Computed values

* *CH₃CH(CH)NC(CH₃)NCH(CH₃)CH₃ + *O → *CH₃CH(CH)NC(CH₃)NCH(CH₂)CH₃ + *OH on Co(0001): harmonic transition-state theory on rev-vdW-DF2 (remark: this method missed its lab check on barriers) log10 of the site-normalized forward rate constant in s⁻¹ at unit coverages, 200 °C -0.1, log10 of the site-normalized forward rate constant in s⁻¹ at unit coverages, 300 °C 2.1, log10 of the site-normalized forward rate constant in s⁻¹ at unit coverages, 400 °C 3.6, log10 of the reverse rate coefficient in s⁻¹ per surface site at 300 °C, for unit coverages of the reacting species 4.1
* (2×1)-reconstructed Si(100) surface with each dimer atom capped by one H, Cl atom (in Cl2HSi; bonded to Si; one of 2 alike) of the adsorbed product of the step Si-H* + SiHCl3 → Si-SiHCl2* + HCl, 0.85 nm⁻² coverage: PBEsol ΔSCF on r2SCAN+rVV10 geometries (remark: not checked against measurements; the product may have lower forms) ΔEB(Cl 2p3/2) relative to Si-bonded Cl in SiHCl₃ gas -2.19 eV
* In-Ga-Zn oxide (amorphous, 4:2:3 metal atomic ratio), O atom (neighbours Zn at 1.95 Å (which has 4 O), Zn at 1.97 Å (5 O), In at 2.29 Å (6 O), In at 2.52 Å (5 O)), melt-quench model no. 4, without defects, 1 eV smearing, energy calibration from the experimental ZnO peak position: r2SCAN with a full core hole (remark: such values missed their lab check; a learned potential made the glass) photon energy at which the O K-edge absorption cross section first reaches 0.25 Mb 531.37 eV, centre of gravity of the oxygen K-edge X-ray absorption spectrum over 528–548 eV 538.10 eV, location of the 1st of 2 maxima in the O K-edge absorption cross-section 533.7 eV, O K-edge XAS peak position (peak 2 of 2) 535.9 eV
* third transition state in the aqueous cleavage of the Ge-H bond of GeH(GeH3)2-H (a cluster model of germanium) by water (helped by ethylenediamine), 3 further explicit waters, etchant at 1 mol/L, associative path; at this point: H transfer: ωB97M-V/SMD//B3LYP-D4 central Ge atomic charge (IAO) 0.57 e, leaving-hydrogen IAO charge -0.45 e
* Ir(CH2CHCHCH2)Cp adsorbed on Ir(211): rev-vdW-DF2 (remark: this method missed its lab check on binding energies) harmonic-oscillator adsorption free energy at 10 Pa, 200 °C -3.04 eV, harmonic-oscillator adsorption free energy at 10 Pa, 300 °C -2.74 eV, harmonic-oscillator adsorption free energy at 10 Pa, 400 °C -2.43 eV
* CHF₂OCH₃ → CH₃OCHF + F (gas phase), parent molecule: difluoromethyl methyl ether: CCSD(T)//ωB97X-D3(BJ) (remark: not checked against measurements) bond dissociation energy D_0 5.32 eV
* iron–iridium neutral-atom pair in isolation, zero of energy at infinitely separated atoms, lowest electronic state obtained: scalar-relativistic r2SCAN (remark: not checked against measurements; lacks spin-orbit coupling, which matters here) pair potential V(r) at r = 1 Å 137.1 eV, pair potential V(r) at r = 1.1 Å 80.80 eV, pair potential V(r) at r = 1.2 Å 46.86 eV, pair potential V(r) at r = 1.3 Å 26.66 eV, pair potential V(r) at r = 1.4 Å 14.75 eV, pair potential V(r) at r = 1.5 Å 7.556 eV
* Be1 Ta2 in I4/mcm, no. 140, at the r2SCAN equilibrium geometry: r2SCAN + spin-orbit coupling + Boltzmann transport with a constant mean free path (remark: the same calculation in r2SCAN missed its lab check) Hall carrier concentration nH at 295 K (from the magnitude of the mean RH) 2.17 ×10²² cm⁻³, ratio of Hall mobility to mean free path (in nm) at 295 K 2.35 cm²/(V s)